With r²SCAN, we obtain for an In atom (bonded to 5 O at 2.10 to 2.22 Å) in amorphous multicomponent oxide with In, Ga and Zn cations in a mole ratio of 10:1:1 (defect-free, quenched sample 1) (remark: such values missed their lab check, which had only other elements; a learned potential made the glass) a ¹¹⁵In C_Q of -117 MHz and an asymmetry parameter η of the electric field gradient tensor of 0.69.

With optB88-vdW//rev-vdW-DF2, we obtain for atomic F on Si-precovered Ru(0001) (15.7 Si/nm²) (1.02 nm² cell) (remark: the same calculation in rev-vdW-DF2 missed its lab check on clean surfaces; the layer is metastable) a chemisorption or physisorption energy (negative if bound) of -4.95 eV and a change in adsorption energy relative to the clean surface (positive = weaker binding) of -0.70 eV.

With r²SCAN, we obtain for cubic SiC (3C, F-43m) with 3.7% of the silicon atoms replaced by gallium (1.8×10²¹ cm⁻³) (periodic array of neutral dopants, at the undoped r2SCAN lattice) (remark: the same calculation in HSE06 missed its lab check) a SOC-induced change in optical effective mass (undoped host, rigid bands, same hole concentration) of 0.0 %.

With ωB97M-V/SMD//B3LYP-D4, we obtain for the aqueous-phase attack of the OH⁻ ion that cleaves the Si–N bond of Si(NHSiH3)2(OH)-NHSiH3 (a cluster representing silicon nitride) (3 further explicit waters, etchant at 1 mol/L, associative path) (remark: this method missed its lab check) a relative Gibbs energy of the pre-reactive complex (25 °C, separated reactants as zero) of -8.8 kJ/mol, a free energy of the Si–O bond-forming transition state TS1 relative to the isolated reactants at 25 °C of 46.8 kJ/mol, a ΔG(INT1, adduct) at 25 °C relative to separated reactants of 19.4 kJ/mol, a Gibbs free energy of the second transition state (H transfer) relative to the separated reactants at 25 °C of 49.9 kJ/mol, a G_rel of intermediate 2 (adduct, 25 °C, reference: reactants at infinite separation) of 49.0 kJ/mol and a product-complex free energy at 25 °C, referenced to the free reactants of -36.5 kJ/mol.

Calculations on dissociative electron ionisation of isolated Pt(CO)2(PH3) (products: Pt(CO)(PH3), CO⁺, 2 e⁻) with PBE0-D3(BJ)//ωB97X-D3(BJ) (remark: not checked against measurements) yield a 0 K thermochemical threshold energy of 15.17 eV.

With r2SCAN+rVV10, we obtain for InMe3 adsorbed on fluorinated bixbyite In2O3(111), with 10.1 F per nm² (coverage 0.56 per nm², intact) (remark: not checked against measurements; partly dissociated, with a bond stretched by over 18%; the gap nearly closes, so it's sensitive to the cell and method; one of several forms of this termination; at best metastable, as a reacted form is lower in r2SCAN+rVV10) an E_slab+ads − E_slab − E_ads,free of -1.41 eV.

With r2SCAN-D4//ωB97X-D3(BJ), we obtain for the gas-phase dissociation Sn(SMe)4 → Sn(SMe)3 + SMe (remark: not checked against measurements) a BDE at 0 K of 2.60 eV.

Calculations on CH3C(CH)N on Ni(111) with rev-vdW-DF2 yield a shortest C-Ni distance (adsorbate C, surface Ni) of 1.90 Å, a shortest N-Ni distance (adsorbate N, surface Ni) of 1.83 Å, a d_max(C-H) within the adsorbate of 1.11 Å, a largest C-C bond length inside the adsorbate of 1.50 Å and a d(C–N) in the adsorbate of 1.37 Å.

Calculations on the reaction Mo(NMe2)4 → Mo(NMe2)3* + NMe2* (Mo(NMe2)4 = tetrakis(dimethylamido)molybdenum) at a full inhibitor layer of acetic acid (bound by AcOH → C2H3O* + O* + ½ H2; 3.9 per nm²) on pristine Mo(110) (1.54 nm² cell, gas at 10 Pa) with transition-state theory on optB88-vdW//r2SCAN+rVV10 (remark: not checked against measurements; from a constrained structure, not a true saddle; the adsorbed precursor is ionized, so this holds only at about one per cell; the inhibitors move aside, over an unknown barrier; the top may be a constrained point on the way into the layer; with estimated vibrations) yield a log10 of the rate constant from the adsorbed state in s⁻¹ at 250 °C of -5.9.

Calculations on an interstitial O2 molecule in amorphous In-Ga-Zn oxide (In:Ga:Zn = 2:3:1) (at a site beside a void where it rests at charge 0 as a triplet O2 molecule, with O bonded to no metal, and O bonded to no metal, Fermi level at the conduction band minimum, against O2 gas) with HSE (remark: a learned potential made the glass; not checked against measurements, and a related check on crystals missed; without dispersion; one site in one model) yield a defect formation energy, q = 0 of 1.30 eV, a defect formation energy, q = -1 of 0.70 eV and a defect formation energy, q = -2 of 0.04 eV.

With PBE0-D3(BJ)//ωB97X-D3(BJ), we obtain for dissociative electron capture by gaseous S3 to give S2⁻ and atomic sulfur (parent molecule: trisulfur) (remark: not checked against measurements) a 0 K thermochemical threshold energy of 0.98 eV.

Calculations on the band of the wag of CH2 bonded to C and Si (one mode per cell) at the reacting site after the step O-H* + Si(nPr)Cl3 → O-Si(nPr)Cl2* + HCl on alpha-cristobalite SiO2 (101) surface carrying 4.9 × 10¹⁴ single silanols/cm² (1.6 nm² cell) with r2SCAN+rVV10 (remark: the product may have lower forms) yield a weight of the assigned motion in the band of 70 %.